Simulation summary

Within HSE06 on r2SCAN+rVV10 geometries, a freestanding (011)-oriented ZrO2 thin film 8 cation layers thick, cut from the ferroelectric orthorhombic Pca2_1 phase (c-axis polarization, per 38 Å² cell: 2 extra OH⁻ on the positive side, 2 extra H⁺ on the negative side) (remark: not checked against measurements; includes the effect of the field from its faces' net charge) is found to have a surface excess energy per unit area relative to the parent crystal and gaseous H2O at 0 K, averaged over both sides of 0.995 J/m2 and a total energy referenced to the bulk monoclinic (P21/c) crystal and isolated H2O molecules at T = 0 K of 356.5 meV per cation.